Calculated properties

YSc5InN7 in R3m, neutral Sc vacancy (site 4 of 5), 42-atom cell by r2SCAN meta-GGA → mean radial displacement of the defect's first coordination shell (positive outward) 0.162 Å, maximum change in position of a host atom 0.165 Å
Ag₁₂InAl₃ in P4/mmm, #123, V_Ag (q = 0) (site 1 of 5), 32-site supercell by r2SCAN meta-GGA → mean radial displacement of the defect's first coordination shell (positive outward) -0.014 Å, maximum change in position of a host atom 0.034 Å
W₇MoN₈ in P2, #3, V_W (q = 0) (site 3 of 4), 32-site supercell by r2SCAN meta-GGA → mean radial displacement of the defect's first coordination shell (positive outward) 0.067 Å, maximum change in position of a host atom 0.133 Å
Hf₃ZrMn₂ in P4/mmm, #123, Mn_Hf (q = 0) (14-fold site), 24-site supercell by DFT (PBEsol) (remark: doubtful) → mean radial displacement of the defect's first coordination shell (positive outward) -0.050 Å, maximum change in position of a host atom 0.082 Å
Al₂Se₅ in C2/m, #12, V_Al (q = 0), 42-site supercell by r²SCAN+D3(BJ) → mean radial displacement of the defect's first coordination shell (positive outward) 0.018 Å, maximum change in position of a host atom 0.449 Å
Sr2ScAu4Ga3 in P-4m2, neutral Au-on-Ga antisite (5-fold site), 30-atom cell by r2SCAN meta-GGA → mean radial displacement of the defect's first coordination shell (positive outward) 0.194 Å, maximum change in position of a host atom 0.227 Å
Ba₉SrCa₂ in P4/mmm, #123, Ba_Ca (q = 0), 24-site supercell by r2SCAN meta-GGA → mean radial displacement of the defect's first coordination shell (positive outward) 0.074 Å, maximum change in position of a host atom 0.079 Å
TiHfTaSe₆ in P1, #1, V_Ta (q = 0), 36-site supercell by r²SCAN+D3(BJ) → mean radial displacement of the defect's first coordination shell (positive outward) 0.030 Å, maximum change in position of a host atom 0.185 Å
La₂IrAu₃Ga₄ in P4̄m2, #115, V_Ga (q = 0) (site 1 of 3), 30-site supercell by r2SCAN meta-GGA → mean radial displacement of the defect's first coordination shell (positive outward) -0.035 Å, maximum change in position of a host atom 0.184 Å
Ti₂Ru₃Ni₂Al₃ in P4mm, #99, V_Ni (q = 0) (next to 8 Al, 4 Ni and 2 Ru), 40-site supercell by r2SCAN meta-GGA → mean radial displacement of the defect's first coordination shell (positive outward) -0.003 Å, maximum change in position of a host atom 0.029 Å
Sn₃Ge₁₃ in Cm, #8, V_Sn (q = 0) (site 3 of 3), 48-site supercell by r2SCAN meta-GGA (remark: doubtful: a label or description may not fit the structure that was computed) → mean radial displacement of the defect's first coordination shell (positive outward) -0.699 Å
Fe₃NiSi₄ in R3, #146, V_Ni (q = 0), 32-site supercell by r2SCAN meta-GGA → mean radial displacement of the defect's first coordination shell (positive outward) -0.050 Å, maximum change in position of a host atom 0.256 Å
CaCo₂SiGe in I4mm, #107, V_Ge (q = 0), 25-site supercell by r2SCAN meta-GGA → mean radial displacement of the defect's first coordination shell (positive outward) -0.033 Å, maximum change in position of a host atom 0.138 Å
Nb4InSiC2 in P-6m2, neutral Nb-on-In antisite, 32-atom cell by r2SCAN meta-GGA → mean radial displacement of the defect's first coordination shell (positive outward) -0.006 Å, maximum change in position of a host atom 0.019 Å
Hf₅Ge₄ in P6₃/mcm, #193, V_Hf (q = 0) (8-fold site), 36-site supercell by r2SCAN meta-GGA → mean radial displacement of the defect's first coordination shell (positive outward) -0.009 Å, maximum change in position of a host atom 0.164 Å
Cd₄STe₃ in R3m, #160, V_Te (q = 0) (site 1 of 3), 32-site supercell by r2SCAN meta-GGA → mean radial displacement of the defect's first coordination shell (positive outward) -0.359 Å, maximum change in position of a host atom 1.049 Å
TiCo6Al5 in Cmmm, neutral Al vacancy (site 3 of 3), 36-atom cell by r2SCAN meta-GGA → mean radial displacement of the defect's first coordination shell (positive outward) -0.002 Å, maximum change in position of a host atom 0.043 Å
V₇Zn in R3̄m, #166, Va_V (q = 0) (next to 13 V and 1 Zn), 32-site supercell by r2SCAN meta-GGA → mean radial displacement of the defect's first coordination shell (positive outward) -0.037 Å, maximum change in position of a host atom 0.346 Å
Pb₄S₃Te in Pm, #6, V_Pb (q = 0) (site 1 of 4), 32-site supercell by r²SCAN+rVV10 → mean radial displacement of the defect's first coordination shell (positive outward) 0.014 Å, maximum change in position of a host atom 0.259 Å
HfZrCN in P3m1, neutral N vacancy (next to 6 Zr), 32-atom cell by r2SCAN meta-GGA → mean radial displacement of the defect's first coordination shell (positive outward) 0.063 Å, maximum change in position of a host atom 0.094 Å
TaW2MoS8 in Cm, neutral Mo-on-W antisite (site 2 of 2), 24-atom cell by r²SCAN+D3(BJ) → mean radial displacement of the defect's first coordination shell (positive outward) 0.003 Å, maximum change in position of a host atom 0.008 Å
Ta₈W in I4/mmm, #139, V_Ta (q = 0) (8-fold site), 27-site supercell by r2SCAN meta-GGA → mean radial displacement of the defect's first coordination shell (positive outward) -0.110 Å, maximum change in position of a host atom 0.133 Å
Cd₃AsI₃ in Pm, #6, V_As (q = 0), 28-site supercell by r2SCAN meta-GGA → mean radial displacement of the defect's first coordination shell (positive outward) -0.460 Å, maximum change in position of a host atom 1.483 Å
Ca₃MgAg₂ in P4/mmm, #123, V_Mg (q = 0), 24-site supercell by r2SCAN meta-GGA → mean radial displacement of the defect's first coordination shell (positive outward) -0.003 Å, maximum change in position of a host atom 0.043 Å
LaCu₂GaGe in I4mm, #107, Ga_La (q = 0), 25-site supercell by r2SCAN meta-GGA → mean radial displacement of the defect's first coordination shell (positive outward) -0.005 Å, maximum change in position of a host atom 0.123 Å
YNb₃Fe₈ in P3m1, #156, V_Nb (q = 0) (next to 12 Fe, 1 Nb and 3 Y), 36-site supercell by r2SCAN meta-GGA → mean radial displacement of the defect's first coordination shell (positive outward) 0.006 Å, maximum change in position of a host atom 0.462 Å
Ba₂AuCu₃As₄ in P4̄m2, #115, V_As (q = 0) (site 2 of 3), 40-site supercell by r2SCAN meta-GGA → mean radial displacement of the defect's first coordination shell (positive outward) 0.170 Å, maximum change in position of a host atom 0.170 Å
Y₃Sc₅N₈ in Pm, #6, V_Sc (q = 0) (site 1 of 5), 32-site supercell by r2SCAN meta-GGA → mean radial displacement of the defect's first coordination shell (positive outward) 0.128 Å, maximum change in position of a host atom 0.137 Å
LiInW₂O₈ in C2/c, #15, V_W (q = 0), 48-site supercell by HSE06 hybrid DFT → mean radial displacement of the defect's first coordination shell (positive outward) -0.355 Å, maximum change in position of a host atom 1.963 Å
In6GaNAs6 in P1, neutral As vacancy (site 5 of 6), 42-atom cell by DFT (PBEsol) (remark: doubtful: the cells may differ in a second way, such as a distortion that only some of them made, so their differences needn't come from the stated change) → mean radial displacement of the defect's first coordination shell (positive outward) -0.397 Å, maximum change in position of a host atom 1.326 Å
Co₂AuSn in Pmmm, #47, Sn_Au (q = 0), +1% biaxial strain in the (100) plane ({110} in the parent tetragonal cell), 32-atom supercell by DFT (PBEsol) → mean radial displacement of the defect's first coordination shell (positive outward) 0.004 Å, maximum change in position of a host atom 0.103 Å
Ge₄Bi₃InTe₁₀ in Pm, #6, V_Bi (q = 0) (site 3 of 3), 36-site supercell by r²SCAN+rVV10 → mean radial displacement of the defect's first coordination shell (positive outward) -0.075 Å, maximum change in position of a host atom 0.462 Å